{"formula": "Ti₅Cu", "sg": "Cmmm, #65", "xc": "DFT-PBEsol", "DOS within ~0.2 eV of EF [states/eV per atom]": 1.442, "G_Hill [GPa]": 30.35, "aggregate Young's modulus Y (VRH) [GPa]": 84.07, "orientationally averaged unscreened plasma frequency [eV]": 3.300, "mean ρ0 × λ over crystal directions [10⁻¹⁶ Ω m²]": 10.48, "polycrystalline Poisson's ratio ν (Hill average)": 0.385}
{"formula": "MoC (molybdenum monocarbide)", "sg": "Cmcm, #63", "case": "at 12 GPa", "xc": "DFT-HSE06", "remark": "without LO-TO splitting", "highest phonon wavenumber at q = 0 (without LO–TO splitting) [1/cm]": 593}
{"formula": "W₂GeSi₃", "sg": "P4/nmm, #129", "xc": "r2SCAN+D3(BJ)-ATM+SOC", "cell volume per atom [Å^3/atom]": 13.7}
{"formula": "Hg₂Mg₄SeTe₅", "sg": "P3m1, #156", "case": "-0.8% uniaxial strain along [11-20]", "xc": "DFT-PBEsol", "cell volume per atom [Å^3/atom]": 32.6}
{"formula": "InGaBAlAs₄", "sg": "Pm, #6", "case": "on the lattice of InGaBAlP4", "xc": "PET-OMAD-S (machine-learned potential)", "frequency of the lowest Γ-point optical mode (negative values denote imaginary frequencies) [1/cm]": -39.37}
{"formula": "In₅N₂PAs₂", "sg": "Imm2, #44", "xc": "DFT-HSE06", "DOS within ~0.4 eV of EF [states/eV per atom]": 0.023}
{"formula": "Ti₃Si", "sg": "Pm-3n, #223", "xc": "DFT-PBEsol", "ρ_calc [g/cc]": 4.730, "⟨dNN⟩ [Å]": 2.543, "cell length a [Å]": 4.940, "mean distance d_avg of the 14 nearest atoms from the Ti site [Å]": 2.870}
{"formula": "Sc2PtCuAl4", "sg": "Amm2", "xc": "DFT-PBEsol", "bulk modulus [GPa]": 115}
{"formula": "NaLaRuH₆", "sg": "F-43m, #216", "case": "+4.5% shear strain between [001] and [110]", "xc": "DFT-r2SCAN", "strain-induced change in total energy [meV atom⁻¹]": 2.330, "shear component of the stress tensor [GPa]": 1.535}
{"formula": "Zr2VC2N", "sg": "I4/mmm", "xc": "MACE-MPA-0 (machine-learned potential)", "bulk modulus [GPa]": 242}
{"formula": "ScAgHfS₄", "sg": "Imma, #74", "xc": "HSEsol", "calculated band gap Eg [eV]": 1.47}
{"formula": "ZnCdC₂N₄", "sg": "R-3m, #166", "case": "1 + 1 superlattice", "xc": "DFT-r2SCAN", "effective mass of electrons [m_0]": 0.68}